rev-vdW-DF2 predicts that Al(N(CH3)2)3* → Al(N(CH3)2)2* + N(CH3)2* on the Al/Ni-terminated NiAl(110) surface has an Al-N bond length in the transition state (breaking bond) of 2.85 Å, a rigid-slab imaginary frequency at the first-order saddle point, given as a positive number of 90 cm⁻¹, a net QTAIM charge on the adsorbate in the transition state of -0.51 e and a ΔZPE‡ (forward) of -0.04 eV.